First-principles data

interstitial C near the interface of HfO2/SiO2 on Si(001) (model 2), 0.1 Å into the amorphous SiO2 from interface 3, the second interface of SiO2 with HfO2, bonded to 2 O + 1 Si at charge +2, bonded to 1 Hf + 1 O + 1 Si at charge -1, Fermi level at the VBM of Si, against graphite / HISS (remark: one site in one model; includes a wider rearrangement of the stack; not checked against measurements) / formation energy (charge 0): 4.05 eV / formation energy (charge -1): 5.37 eV
initially bare rutile TiO2(110), after replacing 5.2 O per nm² by S, reaction O(surface) + 1/2 S2(g) → S(surface) + 1/2 O2(g), 1.15 nm^2 surface supercell / HSE06//r2SCAN+rVV10 (remark: not checked against measurements; sensitive to the slab's thickness) / mean reaction energy (from zero up to this coverage): 2.36 eV
reaction Al(CH3)(Cp)* → Al(Cp)* + CH3* on Al/Cu-terminated θ-CuAl2(101) / harmonic transition-state theory on r2SCAN+rVV10//rev-vdW-DF2 (remark: the same calculation in rev-vdW-DF2 missed its lab check on barriers) / log10 of the forward rate constant in s⁻¹ (200 °C): 6.2 / log10 of the forward rate constant in s⁻¹ (300 °C): 7.2 / log10 of the forward rate constant in s⁻¹ (400 °C): 7.9 / log10 of the backward rate constant in s⁻¹ (300 °C, per site at unit coverages): 6.2
gallium(III) arsenide, Te-Ga pair (TeAs–GaAs), charge 0, spin 1/2, about Cs symmetry, nucleus: Ga with 4 As at 2.46 Å, 6.18 Å from the atom with the most spin / HSE06 / net spin on the atom (in its Voronoi cell): 0.022 electrons / net s spin on the atom (in its PAW sphere): 0.003 electrons / net p spin on the atom (in its PAW sphere): 0.015 electrons / net d spin on the atom (in its PAW sphere): 0.004 electrons
Co(EtCp)2 adsorbed on Si-terminated CoSi2(111) precovered with 8.1 H per nm², cell cross-section 1.49 nm^2 / RPBE//rev-vdW-DF2 (remark: the same calculation in rev-vdW-DF2 missed its lab check on clean surfaces; includes a transfer of charge that depends on the cell, and is probably overstated; the layer has a lower arrangement that the search missed; it binds differently on the clean surface) / change in adsorption energy from the clean surface (positive if weaker): 0.57 eV
Ge(100)-(2×1), with one H on each dimer atom, C atom (in C2H5Zn; bonded to 2 H, C and Zn) of the adsorbed product of the step Ge-H* + ZnEt2 → Ge-ZnEt* + C2H6, coverage 0.78 per nm² / PBEsol ΔSCF on r2SCAN+rVV10 geometries (remark: its lab check passed, but had no case like this; the product may have lower forms) / core-level C 1s binding energy (from the vacuum level of the adsorbate-free surface, calibrated to one measured line): 288.52 eV
PF3 adsorbate on the Si-terminated (011) surface of IrSi (axis setting b < a < c) precovered with 10.2 P atoms per nm², cell cross-section 1.57 nm^2 / RPBE//rev-vdW-DF2 (remark: the same calculation in rev-vdW-DF2 missed its lab check on clean surfaces; the surface itself rearranges; the layer rearranges into a higher form than its reference, and a lower one may exist) / adsorption energy (negative if bound): 0.36 eV / change in adsorption energy from the clean surface (positive if weaker): 1.07 eV
OsAl (No. 221), vacancy-mediated migration of Ag, substitutional on the Os site, paired with V_Os / r2SCAN (remark: this method missed its lab check; an upper bound) / activation energy of diffusion at a fixed vacancy concentration: 2.81 eV